Calculations on silver orthotellurate (11-20) in No. 148 (10.3 Å film) with SG4 (remark: doubtful: it includes the strain energy of another functional's geometry) yield an E_surf of 0.63 J/m². Calculations on aluminum (001) (8.0 Å film) with rSCAN yield a work function of 4.45 eV. In the lab, it shows a work function of 4.41 eV (fcc, (001) face). Calculations on the point defect Te_Sb in Mg2BaSb2 in No. 15 (1 in 16) with HSE06 (remark: doubtful: it includes the strain energy of another functional's geometry) yield an energy of substitution of 0.16 eV. With optPBE-vdW, we obtain for FeMn2Si in No. 139 (remark: doubtful) a N(E) within ~0.4 eV of EF of 0.847 states/eV per atom, a near-EF spin polarization of 71.42 % and a max. atomic spin moment ms of 2.783 μ_B. Calculations on the point defect Mg_i (q = 0) in Sn2ZnMg3O8 in No. 44 (28-atom cell) with PBEsol yield a calculated widest gap in the density of states around EF of 0.627 eV and a calculated energy separation between the highest filled and lowest empty states of 0.627 eV. Calculations on the point defect V_Ga (q = 0) (site 2 of 3) in AlGa5Co6 in No. 65 (36-atom cell, from the pure elements) with LDA (remark: doubtful: it includes the strain energy of another functional's geometry) yield a defect formation enthalpy ΔHf of 2.06 eV. With HSE06, we obtain for the point defect Se_N in Nb5C4N in No. 166 (1 in 4) (remark: doubtful) an energy of substitution of 2.80 eV. With MS-B86bl, we obtain for In2SeS in P63mc (remark: doubtful: it includes the strain energy of another functional's geometry) a formation energy of -0.47 eV atom⁻¹. With r²SCAN, we obtain for the point defect V_Al (q = 0) in AlAu2Mn in No. 194 (32-atom cell) a N(E) within ~0.4 eV of EF of 0.303 states/eV per atom, a near-EF spin polarization of -1.60 %, a total spin moment ms of the cell of 35.04 μ_B and a max. atomic spin moment ms of 4.424 μ_B. Calculations on Al2InP3 (010) in No. 9 (17.8 Å film) with PBEsol yield an E_surf of 0.85 J/m². With PBEsol, we obtain for GaAl2InAs2Sb2 in No. 8 an effective mass of electrons of 0.07 m_0. With r²SCAN+D3(BJ)-ATM, we obtain for the point defect Sn_Ga in a sheet of GaSF (1 in 12) a total spin moment ms of the cell of 1 μ_B and a max. atomic spin moment ms of 0.174 μ_B. With PBEsol, we obtain for Pt2HfMgSr in No. 119 a N(E) within ~0.4 eV of EF of 0.676 states/eV per atom. With HSE06, we obtain for Cd4ZnHgTe6 in P1 a theoretical density of 5.995 g/cm3, an average nearest-neighbour interatomic distance of 2.766 Å, an a of 7.949 Å, a length of lattice vector b of 7.946 Å, a lattice parameter c of 7.953 Å and an average distance from Hg to its 4 nearest neighbors of 2.832 Å. Calculations on the point defect Ga_Ti in SnTiZrS6 in No. 156 (1 in 4) with r²SCAN+D3(BJ) yield an a of 3.611 Å, a lattice parameter c of 17.13 Å, a ⟨dNN⟩ (dopant site, 6-fold coordination) of 2.475 Å and a ΔV/V (per-atom volumes) of -0.838 %. Calculations on the point defect Al_Si (next to 2 C) in SnSi4C2Ge3 in No. 8 (1 in 12) with HSE06 yield a N(E) within ~0.4 eV of EF of 0.078 states/eV per atom. Calculations on the point defect Sr_i (q = 0) in NiSr2H5 in No. 107 (32-atom cell) with HSE06 yield a near-EF spin polarization of -2.76 % and a max. atomic spin moment ms of 0.773 μ_B. Calculations on SnRhTe (100) in No. 14 (11.8 Å film) with HISS+SOC (remark: doubtful: it includes the strain energy of another functional's geometry) yield an E_surf of 0.76 J/m². Calculations on a free-standing 2D crystal of LiH2N in No. 15 (1 layer) with optB88-vdW yield an effective mass of electrons of 0.61 m_0. With r²SCAN, we obtain for uranium(VI) oxide (100) in No. 19 (7.8 Å film) an ionization potential of 7.62 eV. Calculations on NiDy2BaO5 in No. 71 with SOGGA yield a net magnetization of 1.23 μ_B/atom. Calculations on the point defect v_Ga (q = 0) in GaZn2V in No. 123 (32-atom cell) with r²SCAN yield a N(E) within ~0.4 eV of EF of 0.406 states/eV per atom. Calculations on TaFeB4 in P6/mmm with PBEsol yield a N(E) within ~0.2 eV of EF of 0.361 states/eV per atom, a GH of 206.9 GPa, a Young's modulus E in the Hill approximation of 511.5 GPa, an elastic tensor component C11 of 657.6 GPa, an elastic tensor component C12 of 199.4 GPa and an elastic tensor component C13 of 188.2 GPa. With r²SCAN, we obtain for the (100) surface of FrRb4H5 in Immm (6.4 Å film) an E_surf of 0.28 J/m².